Computed values

AlBCu2S4 (No. 82), (110) slab, top layer S, then CuAl, from the bulk band edges
functional: DFT (r2SCAN)
IP: 5.55 eV

RhSiTe (P21/c), (100) surface, ending in Te over Rh, from the bulk band edges
functional: DFT (r2SCAN)
IP: 5.23 eV

IrO6PtSr2 (No. 12), (31-1) slab, top layer O, then O, O and Sr, from the bulk band edges
functional: hybrid DFT (HSE06)
IP: 5.55 eV

B2S4Sr (No. 148), (01-12) slab, top layer S, then SrB, from the bulk band edges
functional: hybrid DFT (HSE06)
IP: 7.18 eV